BH3* + F* → BH2* + HF* on Ir(111) (7.8 F/nm² precoverage), 1.03 nm² cell by rev-vdW-DF2 => B-H bond length in the transition state (breaking bond) 1.98 Å, forming H-F bond distance at the TS 1.33 Å, magnitude of the imaginary frequency at the transition state in the rigid-slab approximation 1021 cm⁻¹, net adsorbate charge at the transition state from Bader analysis 0.04 e, zero-point energy correction to the forward activation energy -0.11 eV
BH2OC(CH3)(CHC(CH3)(O))(a) → BHOC(CH3)(CHC(CH3)(O))(a) + H(a) on molybdenum(110) by rev-vdW-DF2 => B-H bond length in the transition state (breaking bond) 1.69 Å, magnitude of the imaginary frequency at the transition state in the rigid-slab approximation 463 cm⁻¹, net adsorbate charge at the transition state from Bader analysis -1.83 e, zero-point energy correction to the forward activation energy -0.11 eV
elementary step BH2F* + * → BHF* + H* on W(110) by rev-vdW-DF2 => B-H bond length in the transition state (breaking bond) 1.58 Å, magnitude of the imaginary frequency at the transition state in the rigid-slab approximation 240 cm⁻¹, net adsorbate charge at the transition state from Bader analysis -0.81 e, zero-point energy correction to the forward activation energy -0.09 eV
elementary step BH2* + * → BH* + H* on Ru(10-11) by rev-vdW-DF2 => B-H bond length in the transition state (breaking bond) 1.75 Å, magnitude of the imaginary frequency at the transition state in the rigid-slab approximation 506 cm⁻¹, net adsorbate charge at the transition state from Bader analysis -0.25 e, zero-point energy correction to the forward activation energy -0.02 eV
BH2OC(CH3)(CHC(CH3)(O))(a) → BHOC(CH3)(CHC(CH3)(O))(a) + H(a) on cobalt(0001) by rev-vdW-DF2 => B-H bond length in the transition state (breaking bond) 1.82 Å, magnitude of the imaginary frequency at the transition state in the rigid-slab approximation 544 cm⁻¹, net adsorbate charge at the transition state from Bader analysis -1.03 e, zero-point energy correction to the forward activation energy -0.10 eV
the reaction BH2Cl* → BHCl* + H* on Rh(211) by rev-vdW-DF2 => B-H bond length in the transition state (breaking bond) 1.83 Å, magnitude of the imaginary frequency at the transition state in the rigid-slab approximation 319 cm⁻¹, net adsorbate charge at the transition state from Bader analysis -0.04 e
splitting of surface-bound BHN(C(CH3)(NCH3))(CH3) into surface-bound BN(C(CH3)(NCH3))(CH3) and one hydrogen adatom on the (111) face of nickel by rev-vdW-DF2 => B-H bond length in the transition state (breaking bond) 1.62 Å, magnitude of the imaginary frequency at the transition state in the rigid-slab approximation 488 cm⁻¹, net adsorbate charge at the transition state from Bader analysis -0.01 e, zero-point energy correction to the forward activation energy -0.09 eV
BH2N(C(CH3)(NCH(CH3)2))(CH(CH3)2)* → BHN(C(CH3)(NCH(CH3)2))(CH(CH3)2)* + H* on Cu(111) by rev-vdW-DF2 => B-H bond length in the transition state (breaking bond) 1.88 Å, magnitude of the imaginary frequency at the transition state in the rigid-slab approximation 700 cm⁻¹, net adsorbate charge at the transition state from Bader analysis -0.29 e, zero-point energy correction to the forward activation energy -0.10 eV